First-principles data

Al2CO(01-15) surface [R-3m] by r2SCAN => γ_surf 1.75 J/m²